{"formula": "W(110) on MoB(112) (α-MoB structure)", "xc": "r²SCAN+rVV10", "ideal work of separation [J/m^2]": 5.43, "W_adh (upper limit 2 × metal surface energy) [J/m^2]": 5.43, "equilibrium contact angle [deg]": 67, "interlayer distance at the interface [Å]": 1.76}
{"formula": "Ta3B2(100)/Bi2O2Se(103) interface", "xc": "r²SCAN+rVV10", "remark": "this method failed a lab check: work of separation", "ideal work of separation [J/m^2]": 3.20}
{"formula": "Pb(110)/Cu2SiS3(010) interface", "xc": "r²SCAN+rVV10", "remark": "this method failed a lab check: work of separation", "ideal work of separation [J/m^2]": 0.69}
{"formula": "TmNiSb(110)/La2Hf2O7(110) interface", "xc": "r²SCAN+rVV10", "ideal work of separation [J/m^2]": 0.95, "shortest film–substrate distance [Å]": 1.98, "dipole potential step across the interface [eV]": 1.59}
{"formula": "Pb(001)–MoSi2(110) interface", "xc": "r²SCAN+rVV10", "ideal work of separation [J/m^2]": 1.41, "W_adh (upper limit 2 × metal surface energy) [J/m^2]": 0.93, "equilibrium contact angle [deg]": 0, "interlayer distance at the interface [Å]": 2.58}
{"formula": "Ca2GeO4(100)/BaTe2(112) interface", "xc": "r²SCAN+rVV10", "ideal work of separation [J/m^2]": 1.05, "shortest film–substrate distance [Å]": 2.74, "dipole potential step across the interface [eV]": -2.80}
{"formula": "TaO2(100)/ZrGe2(001) interface", "xc": "r²SCAN+rVV10", "ideal work of separation [J/m^2]": 1.07, "shortest film–substrate distance [Å]": 2.02, "work function of TaO2 minus that of ZrGe2 [eV]": 0.56}
{"formula": "Pnma NaMgF3(001) on Fm-3m CaF2(110)", "xc": "r²SCAN+rVV10", "ideal work of separation [J/m^2]": 0.77, "shortest film–substrate distance [Å]": 2.25, "dipole potential step across the interface [eV]": 0.21}
{"formula": "ilmenite-type CaSnO3(10-14)/MgAl2O4(110) interface", "xc": "r²SCAN+rVV10", "ideal work of separation [J/m^2]": 2.14, "shortest film–substrate distance [Å]": 1.89, "dipole potential step across the interface [eV]": -0.47}
{"formula": "RbH(100)/GeS(100) interface", "xc": "r²SCAN+rVV10", "ideal work of separation [J/m^2]": 0.35, "shortest film–substrate distance [Å]": 1.68, "dipole potential step across the interface [eV]": -1.67}
{"formula": "Nb5B6(010)/CsBr(110) interface", "xc": "r²SCAN+rVV10", "remark": "this method failed a lab check: work of separation", "ideal work of separation [J/m^2]": 0.51}
{"formula": "Os(0001)–SnO2(110) interface", "xc": "r²SCAN+rVV10", "remark": "this method failed a lab check: a work of adhesion's change between two substrates", "ideal work of separation [J/m^2]": 2.06, "W_adh (upper limit 2 × metal surface energy) [J/m^2]": 2.06, "equilibrium contact angle [deg]": 116}